Crystal	Symmetry	System	Functional	Remark	Log10 of Rb's tracer diffusion coefficient (or its upper limit) at 600 K with 2% of its sites empty, in dynamics under a universal potential [cm²/s]	Log10 of Rb's ionic conductivity (or its upper limit) at 600 K with 2% of its sites empty, in dynamics under a universal potential [S/cm]
Rb3CuO3	Cmcm	element: Rb, temperature: 600, vacancies: 2	PET-OMat, by classical dynamics	an upper limit	-6.23	-1.50